Simulation summary

r2SCAN+D3(BJ) predicts that tetragonal O2 Sn1 Zn1 in P4mm (under 2 GPa) has a change in volume of -5.736 %.

DFT-PBEsol predicts that hexagonal Co5 Ge3 Ni2 Si1 in P-6m2 (under 12 GPa) has a change in volume of -5.166 %.

rev-vdW-DF2 gives PtReSe4 in P3m1 (at 4.5 GPa) a change in volume of -7.761 %.

DFT-PBEsol gives 4H-SiC in P6<sub>3</sub>mc (under 3 GPa) a change in volume of -1.312 %.

rev-vdW-DF2 predicts that Sn3Ge2C9 in R3m (at 1 GPa) has a change in volume of -0.899 %.

DFT-PBEsol predicts that layered perovskite Sr<sub>2</sub>MoO<sub>4</sub> (under 6 GPa) has a change in volume of -3.592 %.

DFT-PBEsol predicts that KLaTiO4 in P4/nmm (at 2.5 GPa) has a change in volume of -2.276 %.

DFT-PBEsol gives KLiBi2O6 in R32 (at 12 GPa) a change in volume of -9.216 %.

PBE+D3(BJ) predicts that trigonal Ga1 In3 S1 Se3 in P3m1 (under 2 GPa) has a change in volume of -5.702 %.

DFT-PBE predicts that Sc4AlN5 in I4/mmm (at 2.5 GPa) has a change in volume of -1.205 %.

DFT-PBEsol gives InCu3O2 in R-3m (at 5 GPa) a change in volume of -6.997 %.

PBE+D3(BJ) gives trigonal Nb3 S7 Se1 W1 in P3m1 (under 1.5 GPa) a change in volume of -2.763 %.

DFT (LDA) predicts that La2AlRuO6 in P4/mmm (at 1.5 GPa) has a change in volume of -0.646 %.

DFT-r2SCAN predicts that tetragonal C1 Hf4 N3 in I4/mmm (under 16 GPa) has a change in volume of -5.020 %.

DFT-PBEsol predicts that hexagonal La2O3 in P-3m1 (at 9 GPa) has a change in volume of -6.582 %.

DFT-PBE gives rhombohedral Hf1 P2 Zn1 in R3m (under 2 GPa) a change in volume of -2.959 %.